Calculated properties

compound; symmetry; system; functional; remark; theoretical band gap [eV]; observed
ordered Hg0.5Cd0.5Se0.5Te0.5; P-4m2; -; M06-SX; -; 0.66; -
Y8S3; R-3m; -; PBEsol; -; 0.00; -
As2Se3; C2/m; -1% uniaxial strain along [010]; PBE0; -; 1.62; unstrained As2Se3 (amorphous): optical gap 1.76 eV (298 K, Tauc gap)
C10H6Cl2N2S2; P-1; -; HSE06+D3; -; 3.46; -
HfFeNi6; P4/mmm; -1% uniaxial strain along [001]; r2SCAN; -; 0.00; -
Mg2La3Sn; Cmmm; +2.4% uniaxial strain along [010]; r2SCAN; -; 0.00; -
In4Al3As4P3; R3m; at 1.5 GPa; HSE06; -; 1.36; -
In3Ga5As7Sb; Pm; -; LAK; -; 0.00; -
C14H4S12; P-1; -; HSE06+D3(BJ); -; 1.99; -
Mg2PtPd3; Cmmm; +1.5% biaxial strain in the (001) plane; HSE06; -; 0.00; -
ordered Mg0.2Zn0.8S0.2Se0.8; R3m; +1.5% biaxial strain in the (10-10) plane; PBEsol; -; 1.22; -
Cs5AuO2Se; P4/mmm; -; HSE06; -; 2.31; -
NbWMoTe6; P3m1; -; HSEsol+SOC; -; 0.00; -
BiSnPS6; R3; -; HSE06; -; 1.46; -
Sm2MnIr2; C2/m; -; PBEsol; -; 0.00; -
ordered In0.5Al0.5S0.25Te0.75; P3m1; -; HSE06+D3; -; 1.23; -
FeCdGa5; Ama2; on the lattice of FeAl5Cd; r2SCAN; -; 0.00; -
Hf5P4; I4/m; -; HSE12s; -; 0.00; -
chalcopyrite CdSnAs2; I-42d; -; HSE06; -; 0.28; band gap 0.26 eV (chalcopyrite)
C5H10CdN4O4S2; P212121; at 4 GPa; DSH; -; 6.65; -
Ba2TiGeO6; P4/mmm; -; HSE12s; -; 3.90; -
AuHg4; I4/mmm; on the lattice of AuAg4; HSE12s; -; 0.00; -
Mg2Pb5S5Se2; Cm; -1% uniaxial strain along [010]; HSE06; -; 1.00; -
SbSe; Imm2; -1.5% biaxial strain in the (010) plane; TM; -; 0.00; -
ordered ScRh2Ga0.5Al0.5; P4/mmm; -; HSE06; -; 0.00; -
HfBr2I2; Cmmm; on the lattice of PtBr2I2; HSEsol; -; 1.56; -
ZnPtSn; F-43m; -; SCAN+rVV10; -; 0.00; -
Sc2PdAg; Fm-3m; -; HSEsol; -; 0.00; -
Ti2FeCu; P4/mmm; -; HSE06; -; 0.00; -
C9H8INO2S; P-1; -; r2SCAN50+SOC; -; 6.05; -
Mg2SnCdSe4; C2/m; +1.5% biaxial strain in the (010) plane, other dimensions held; HSE06; -; 0.82; -
NdCuSn3; I4mm; -; HSE12; not the ground state; 0.00; -